Calculated properties

HfZrO4 in Pc, No. 7, pair made of substitutional Mg on the Hf site and substitutional Si on the Hf site (Mg_Hf–Si_Hf), alloy in an ordered configuration / DFT-HSE06 / spin magnetic moment in the -2 charge state: 0 μB
diamond-cubic Ge in Fd-3m, No. 227, Ga–vacancy pair (Ga_Ge–v_Ge) / DFT-HSE06 (remark: another spin is within 0.1 eV) / spin magnetic moment in the -1 charge state: 0 μB
monoclinic HfO2, pair made of substitutional Al on the Hf site and the F interstitial (Al_Hf–F_i) / DFT-HSE06 (remark: Al_Hf–F_i(0) can rearrange into a lower defect; Al_Hf–F_i can rearrange into a lower defect) / spin magnetic moment in the 0 charge state: 0 μB
cubic Y2O3 in Ia-3, No. 206, missing Y atom (v_Y) / DFT-HSE06 (remark: the host may rearrange around v_Y(+1)) / spin magnetic moment in the +1 charge state: 2 μB